{"formula": "Ge(001) 2×1 surface with the first layer replaced by Si, without co-adsorbates", "case": "reaction H* + H* → H2(g) (recombinative desorption) at the two atoms of one dimer (Si-H and Si-H), 2.56 nm² cell", "xc": "HSE06-D3(BJ)//r2SCAN+rVV10", "remark": "r2SCAN+rVV10 missed its lab check on barriers", "activation barrier [eV]": 2.44, "ΔE‡_rev (adsorbed products) [eV]": 0.47}
{"formula": "2×1 reconstruction of the clean Si(001) surface", "case": "reaction SiH4(g) → SiH3* + H* (dissociative adsorption) at facing atoms of two dimer rows (bare Si and bare Si), 2.36 nm² cell", "xc": "HSE06-D3(BJ)//r2SCAN+rVV10", "remark": "r2SCAN+rVV10 missed its lab check on barriers; a state with two lone dangling bonds may have a lower, spin-polarized form", "barrier height referenced to the adsorbed state [eV]": 0.01, "energy of the transition state above the separated reactants [eV]": -0.55, "reverse activation barrier Ea(rev) [eV]": 1.51, "overall energy barrier (largest rise from any state to a later one) [eV]": 0.01}
{"formula": "a-SiO2 slab with 4.1 surface OH per nm²", "case": "reaction OH* + nPrCOOH → C4H7O2* + H2O (nPrCOOH = butanoic acid), 1.45 nm² cell", "xc": "rev-vdW-DF2//r2SCAN+rVV10", "remark": "r2SCAN+rVV10 missed its lab check on barriers; one patch of a glass that a learned potential made; the slab has a lower form", "surface reaction barrier starting from the adsorbed state [eV]": 1.06, "saddle-point energy relative to the isolated reactants [eV]": -0.18}
{"formula": "β-Si3N4(0001) with 6.0 NH2 and 6.0 NH per nm²", "case": "etch step (*N)2(*NH)Ti(NH2) + HF(g) + H2O(g) → (*N)2(*NH)TiF + H2O(g) + NH3(g) (HF replacing NH2, with H2O as the proton's relay; Ti in place of the reacting Si atom), 1.50 nm² cell", "xc": "rev-vdW-DF2//r2SCAN+rVV10", "remark": "r2SCAN+rVV10 missed its lab check on barriers", "E_act (adsorbed reactants → TS) [eV]": 0.04, "ΔETS vs. isolated reactants [eV]": -1.24, "backward barrier from a reaction intermediate [eV]": 0.75, "overall activation barrier including desorption (largest uphill energy difference from any state to a later one) [eV]": 0.73}